Calculated properties

transition-state theory on r2SCAN+rVV10 (no better than guessing on published processes) gives the initial uptake of tetrakis(dimethylamido)titanium after the inhibitor acetylacetone (enol) (100 Pa; a layer with a one-molecule gap in each cell wherever it stays) on clean ruthenium (0001) versus OH-terminated amorphous SiO2 (4.1 OH/nm²) (precursor at 10 Pa) (remark: this method missed its lab check on sticking probabilities; first steps on ideal surfaces, not a film's selectivity; one patch of a glass that a learned potential made; the slab has a lower form; this approach missed its lab check on selectivity; uptake on Ru(0001) may be too high; uptake on SiO2 may be too high) a log10 of the ratio of the uptake rate on Ru(0001) to that on SiO2 at 150 °C of 0.0, a log10 of the ratio of the uptake rate on Ru(0001) to that on SiO2 at 250 °C of -0.4 and a log10 of the ratio of the uptake rate on Ru(0001) to that on SiO2 at 350 °C of -1.2.